Simulation summary

| Compound | System | Theory | Result |
|---|---|---|---|
| gaseous Zn(SiCl3)Cl | name: chloro(trichlorosilyl)zinc | ωB97M-V without VV10//ωB97X-D3(BJ) | dipole moment 0.63 D |
| gaseous Hf(CH3O)3(HCHO) | - | ωB97X-D3(BJ) | dipole moment 1.38 D |
| gaseous AlCl(NEtMe) | name: chloro(ethylmethylamido)aluminium | ωB97M-V without VV10//ωB97X-D3(BJ) | dipole moment 2.73 D |
| gaseous WCl3(OiPr)3 | - | PBE0-D3(BJ) | dipole moment 3.16 D; HOMO energy -7.81 eV; calculated HOMO-LUMO gap 4.59 eV; zero-point energy 787.9 kJ/mol; standard entropy at 298 K 671 J/(mol K); harmonic wavenumber of the strongest infrared band 1024 cm-1 |
| isolated system of one neutral magnesium atom and one neutral iodine atom | for the lowest state found, signed by the polarity of the iodine end | scalar-relativistic r2SCAN | dipole moment (0.2 Å apart) 3.26 D; dipole moment (0.25 Å apart) 1.34 D; dipole moment (0.3 Å apart) 0.51 D; dipole moment (0.35 Å apart) -0.39 D; dipole moment (0.4 Å apart) -2.19 D; dipole moment (0.45 Å apart) -1.59 D |
| gaseous AlH(NH2)2 | name: diamidohydridoaluminium | ωB97M-V without VV10//ωB97X-D3(BJ) | dipole moment 1.10 D |
| gaseous GaF(NH2) | name: amidofluorogallium | ωB97M-V without VV10//ωB97X-D3(BJ) | dipole moment 2.83 D |
| an isolated pair of neutral Cd and La atoms | lowest electronic state found, positive if the La end is positive | scalar-relativistic r2SCAN | dipole moment (2.4 Å apart) 2.36 D; dipole moment (2.6 Å apart) 1.35 D; dipole moment (2.8 Å apart) 1.24 D; dipole moment (3 Å apart) 1.26 D |
| gaseous ZnCl2 | name: zinc dichloride | ωB97M-V without VV10//ωB97X-D3(BJ) | dipole moment 0.01 D |
| gaseous TaCl(OiPr)4 | - | PBE0-D3(BJ) | dipole moment 1.53 D; HOMO energy -7.86 eV; calculated HOMO-LUMO gap 7.11 eV; zero-point energy 1034.5 kJ/mol; standard entropy at 298 K 745 J/(mol K); harmonic wavenumber of the strongest infrared band 1040 cm-1 |
| gaseous Sr(NH2)2 | - | PBE0-D3(BJ) | dipole moment 5.27 D; HOMO energy -5.23 eV; calculated HOMO-LUMO gap 3.87 eV; zero-point energy 120.3 kJ/mol; standard entropy at 298 K 328 J/(mol K); harmonic wavenumber of the strongest infrared band 446 cm-1 |
| gaseous Al2C14H42N4, the dimer of Al(C7H18N2)H3 (C7H18N2 has SMILES CN(C)CCCN(C)C) | from the crystal with space group Pbca, 8 formula units per primitive cell | rev-vdW-DF2 | dipole moment 1.35 D |
| gaseous Sb4O6 (SMILES [O]1[Sb]2[O][Sb]3[O][Sb]1[O][Sb]([O]2)[O]3) | from the crystal with space group Fd-3m, 2 formula units per primitive cell | rev-vdW-DF2 | dipole moment 0.03 D; lowest harmonic wavenumber 118 cm-1; mean Sb-O bond length 1.982 Å |
| gaseous C6F14 | name: perfluorohexane | ωB97M-V without VV10//ωB97X-D3(BJ) | dipole moment 0.06 D; mean static electronic polarizability 12.8 Å³ |
| isolated system of one neutral aluminum atom and one neutral copper atom | for the lowest state found, signed by the polarity of the copper end | scalar-relativistic r2SCAN | dipole moment (1.8 Å apart) 0.31 D; dipole moment (2 Å apart) 0.22 D |
| an isolated pair of neutral V and Br atoms | lowest electronic state found, positive if the Br end is positive | scalar-relativistic r2SCAN | dipole moment (0.6 Å apart) 2.29 D; dipole moment (0.7 Å apart) 2.00 D; dipole moment (0.8 Å apart) 0.01 D; dipole moment (0.9 Å apart) 0.97 D; dipole moment (1 Å apart) 0.14 D; dipole moment (1.1 Å apart) 0.67 D |